Calculated properties

At the DFT-HSE06 level, the (001) surface of La$_{5}$Ga$_{2}$ (#15) (4.3-Å-thick slab) shows a calculated VBM–CBM gap of 0.00 eV.
At the DFT-HSE06 level, HfSi$_{2}$ (hafnium disilicide) (#180) shows a calculated VBM–CBM gap of 0.00 eV. In the lab, HfSi2 (Cmcm) shows a band gap of 0 eV (metallic, no gap).
At the DFT-HSE06 level, the (10-10) surface of Sc3IrO (R-3c) (5.3 Å film) shows a calculated VBM–CBM gap of 0.00 eV.
According to r2SCAN+rVV10, the (110) surface of MgScIrNi (F-43m) (6.6 Å film) has a calculated VBM–CBM gap of 0.00 eV.
According to DFT-HSE06, Sc2ZrCo3 (P4/mmm) has a calculated VBM–CBM gap of 0.00 eV.
At the DFT-PBEsol level, the (100) surface of Fe5O8 (C2/m) (14.3 Å film) shows a calculated VBM–CBM gap of 0.00 eV.
At the DD-PBE0 level, Ba$_{3}$Si$_{2}$GeO$_{9}$ (#166) shows a calculated VBM–CBM gap of 6.02 eV.
According to DFT-HSE06, a (100) film of CaZnAl (about 9 Å thick (on the ordered crystal's own axes), with Ga for the outermost Al) has a calculated VBM–CBM gap of 0.00 eV.
At the optB88-vdW level, the (110) surface of Pd$_{4}$AuZn$_{5}$ (#123) (8.1-Å-thick slab) shows a calculated VBM–CBM gap of 0.00 eV.
At the r2SCAN+SOC level, the (101) surface of Sc3Au2Cu (P4/mmm) (12.6 Å film) shows a calculated VBM–CBM gap of 0.00 eV.
At the DFT (LDA) level, the (100) surface of RbAgInCl$_{6}$ (#5) (3.5-Å-thick slab) shows a calculated VBM–CBM gap of 0.00 eV.
According to DFT-PBEsol, BaIrP (#64) has a calculated VBM–CBM gap of 0.00 eV.